First-principles data

Pt-Ni compound Pt4Ni5 (I4/mmm, tetragonal), (100) facet, film 11.7 angstroms in thickness | HSE06 (remark: doubtful: the cells may be in different spin or electronic states, so their differences needn't come from the stated change) | N(E) within ~0.2 eV of EF: 0.281 states/eV per atom | electron spin polarization in an energy window around EF: -20.64 % | highest spin moment of any atom: 1.316 Bohr magnetons
cobalt platinum selenide CoPtSe4 (C2/m, monoclinic), 2D sheet, 2-layer stack | r2SCAN+rVV10 | E_vac − EF: 5.72 eV